Simulation summary

| Crystal | Case | Method | Remark | Result |
|---|---|---|---|---|
| free pair of neutral potassium and rhenium atoms | lowest electronic state found, head-on collision, by centre-of-mass energy | scalar-relativistic MP2 | not checked against measurements; lacks spin-orbit coupling, which matters here | distance of closest approach at 3 eV 2.050 Å; distance of closest approach at 10 eV 1.642 Å; distance of closest approach at 30 eV 1.368 Å; distance of closest approach at 100 eV 1.077 Å |
| gas-phase dissociative electron attachment e⁻ + CF3COMe → CH3C(O)CF2⁻ + F | parent molecule: 1,1,1-trifluoroacetone | CCSD(T)//ωB97X-D3(BJ) | not checked against measurements | thermochemical reaction threshold ΔE(0 K) 3.37 eV |
| wurtzite AlN with 16.7% Ca and 16.7% Hf on the cation sublattice | stress-free, one quasi-random Al32Ca8Hf8N48 cell, single domain | HSE06 | not checked against measurements | C11 273 GPa; C12 130 GPa; C13 113 GPa; C33 219 GPa; C44 84 GPa |
| the reaction Ti(CH3)Cl2* → Ti(CH3)Cl* + Cl* on Si-terminated C54-TiSi2(111) | - | harmonic transition-state theory on RPBE//rev-vdW-DF2 | a pose that displaces a surface atom is lower | log10 kf(200 °C) in s⁻¹ 11.1; log10 kf(300 °C) in s⁻¹ 11.5; log10 kf(400 °C) in s⁻¹ 11.7 |